Computed values

crystal; space group; lab value; functional; result
marcasite-type OsP2; Pnnm; optical gap = 1.2 eV (ceramic, 298 K, approximate, sintered sample, diffuse reflectance); PBE0@PBE; calculated band gap Eg 2.04 eV
TiVGe2; Immm; -; PBE; average DOS within approximately ±0.4 eV of the Fermi level 0.651 states/eV per atom